DFT results

Within rVV10+U, ScBiFe2O6 in R3, #146 (spins alternating (0001) planes) is found to have a maximum spin magnetic moment on a single atom of 4.168 μ_B.
MnFe in P4/mmm was studied in PET-OMat-S (machine-learned potential), where its relative energy E_rel vs. the CuPt-type polymorph equals -37.49 meV/atom.